With DD-r2SCAN, we obtain for a complex of a vacancy on the Si sublattice and H in an interstitial position in α-quartz SiO2 (No. 154) (m = 1 μB (q = 0) and 0 μB (q = -1), metastable geometry for q = 0 and -1) (remark: such values missed their lab check) a classical (Franck-Condon) emission energy for radiative electron capture at charge 0 of 4.07 eV, a vertical excitation energy from the defect level to the CBM, initial charge state -1 of 7.47 eV, an E_em^vert (h⁺ capture, initial q = -1) of 3.12 eV and an E_opt (vertical), hole photoionization to the valence band from charge 0 of 6.51 eV. Calculations on an isolated slab with 6 metal-atom layers built from bulk P21/c Hf0.5Zr0.5O2 in the (001) orientation (Hf and Zr in alternate planes, 2×1 cell, bare, doped with 1 Ti for Hf per 53 Å² cell, dopants in the middle layers) with r2SCAN+rVV10 (remark: not checked against measurements) yield an ECN_av(Ti) of 5.2, an average nearest-neighbor bond length of Ti of 1.953 Å, an average q_Bader(Ti) of 2.34 e and a mean bond-vector change far from the dopant atoms of 0.03 Å. Calculations on one impact of a neutral 25 eV Ar atom on rearranged form of bare monoclinic HfO2(001) (incident along the normal, on a line that passes 1.65 Å from O 0.1 Å below the top and 1.17 Å from O 1.7 Å below the top, slab at 0 K, depths below the host's highest atom, negative above it) with r2SCAN molecular dynamics (remark: the total energy wasn't well conserved; one trajectory, not a mean) yield a potential energy change at 284.1 fs of 8.90 eV. With r2SCAN+rVV10, we obtain for the etch step (*Si)2(*SiH)SiCl + Cl2(g) → (*Si)(*SiH)SiCl2 + *SiCl (Cl2 breaking the Si-Si back bond) on mono-H-terminated Si(100)-(2×1) (one H bonded to each dimer atom) (simulation cell with a 1.18 nm² cross-section parallel to the surface) (remark: not checked against measurements) an E(product) − E(separated reactants) of -1.91 eV. Calculations on the surface reaction Si2H6(ads) → 2 SiH3(ads) on Mo(321) with N(CH3)2 preadsorbed at a coverage of 3.6 nm⁻² (1.11 nm² of surface per periodic cell) with harmonic transition-state theory on r2SCAN+rVV10//rev-vdW-DF2 (remark: the same calculation in rev-vdW-DF2 missed its lab check on clean surfaces' barriers; an adsorbed state may be short-lived; the layer rearranges into a higher form than its reference, and a lower one may exist; getting through the layer probably has a higher barrier; only an estimate, as no saddle converged) yield a log10 of the site-normalized backward rate constant in s⁻¹ at unit coverages, 300 °C of -17.5. With r2SCAN, we obtain for a complex of Ca at the Al position and La at the Al position in corundum (Al2O3) (charge state -1) (remark: such values missed their lab check) an initial-state shift in O 1s core-electron binding energy (ΔCEBE) from its perfect-crystal value, for a single atom 4.1 Å from the defect center of -0.72 eV. With HSE06, we obtain for Os at the Al position in wurtzite AlN (No. 186) (total magnetic moment 2 μB for q = -1 and 3 μB for q = -2) a (2-/-) double acceptor level above the valence band of 4.54 eV and a (2-/-) double acceptor level below the conduction band of 1.06 eV. With HSE06 on r2SCAN+rVV10 geometries, we obtain for rs-Al0.75Sc0.25N with 8.33 cation% Mg and 8.33 cation% Si (fully relaxed, single Al28Sc12Si4Mg4N48 SQS) (remark: this method missed its lab check) a calculated VBM–CBM gap (counting any defect levels) of 3.0 eV. With DD-PBE0 on HSE06 geometries, we obtain for Mn on Ga's site next to Sn on Ga's site in wurtzite GaN (P63mc) (charge +1, spin 2, about C1 symmetry, nucleus: Sn with 4 N at 2.02 to 2.05 Å, part of the defect, 3.27 Å from the atom with the most spin) an integrated spin magnetization in the atom's Voronoi volume of 0.009 electrons. With r2SCAN+rVV10//rev-vdW-DF2, we obtain for the reaction Ru(cymene)(tmm)* → Ru(cymene)* + tmm* on Ru(0001) precovered with 1.9 tmm per nm² (1.59 nm² cell, cymene: p-cymene, tmm: trimethylenemethane) (remark: the same calculation in rev-vdW-DF2 missed its lab check on clean surfaces' barriers; the clean surface's value is doubtful; only an estimate, as no saddle converged; it binds differently on the clean surface) an E_TS(covered) − E_TS(clean), both relative to the gas phase of 1.28 eV.